Calculated properties

According to r²SCAN+rVV10, Nb3WO8 (Cmmm) has a density of states within about 0.4 eV of the Fermi level of 0.423 states/eV per atom.
At the r2SCAN level, Si8C5Ge3 (Cm, no. 8) shows a density of states within about 0.4 eV of the Fermi level of 0.090 states/eV per atom.